Mg3In2Cl8 (space group C2/m, no. 12) by r2SCAN+rVV10 → CBM effective mass 2.10 m_0
Pb2CuPaS5 (space group Cmc21, no. 36) by r2SCAN meta-GGA → CBM effective mass 8.30 m_0
Sr3CaSe4 (space group P4/mmm, no. 123) by r2SCAN+rVV10 → CBM effective mass 0.40 m_0
Ag2Be2F7 (space group C2/m, no. 12) by r2SCAN meta-GGA → CBM effective mass 6.00 m_0
C12H14O4S (space group P21, no. 4) by r2SCAN+rVV10 → CBM effective mass 2.90 m_0
Ba3GaSb3 (space group Pnma) by r2SCAN+rVV10 → CBM effective mass 0.60 m_0
c-Na3PSe4 by r2SCAN meta-GGA → CBM effective mass 0.55 m_0
ZnSc2(SeO3)4 (space group Pc, no. 7) by r2SCAN meta-GGA → CBM effective mass 5.80 m_0
PbSO4 (space group Pnma, no. 62) by r2SCAN meta-GGA → CBM effective mass 1.70 m_0
CsLi2OsBr8 (space group P-1, no. 2) by r2SCAN+rVV10 → CBM effective mass 21.00 m_0
Ce3CmZr4O14 (space group R-3m) by r2SCAN+U → CBM effective mass 0.81 m_0
VSb3(PO4)4 (space group Pm, no. 6) by r2SCAN+U → CBM effective mass 19.00 m_0
Bi17W3O33 (space group P1) by r2SCAN+U → CBM effective mass 2.10 m_0
V2WSe4S2 (space group P3m1, no. 156) by r2SCAN+rVV10 → CBM effective mass 0.97 m_0
Ca6PuO8 (space group Fm-3m) by r2SCAN meta-GGA → CBM effective mass 2.90 m_0
CsKCo2Br8 (space group P-1, no. 2) by r2SCAN+U+rVV10 → CBM effective mass 9.20 m_0
Na2MgSnSe4 (space group C2, no. 5) by r2SCAN+rVV10 → CBM effective mass 0.45 m_0
FrSbTeO6 (space group Imma, no. 74) by r2SCAN meta-GGA → CBM effective mass 0.28 m_0
RbCa2Ta3O10 (space group P4/mmm) by r2SCAN meta-GGA → CBM effective mass 0.44 m_0
TlAuSnS3 (space group P21/m, no. 11) by r2SCAN+rVV10 → CBM effective mass 0.60 m_0
PaOI (space group R-3m, no. 166) by r2SCAN+rVV10 → CBM effective mass 4.50 m_0
Li3Y2ScS6 (space group C2/m, no. 12) by r2SCAN meta-GGA → CBM effective mass 0.57 m_0
Cs3CeY2Se6 (space group C2/m, no. 12) by r2SCAN+rVV10 → CBM effective mass 0.60 m_0
RaSr2F6 (space group I4/mmm, no. 139) by r2SCAN meta-GGA → CBM effective mass 0.60 m_0